Computed values

Calculations on tetragonal yttrium orthoniobate [I41/a] ((001)-plane biaxial strain: +2%, cell clamped out of plane) with DFT-PBEsol (remark: doubtful) yield a directional harmonic mean hole mass ⟨1/mh*⟩⁻¹ of 2.077 m₀.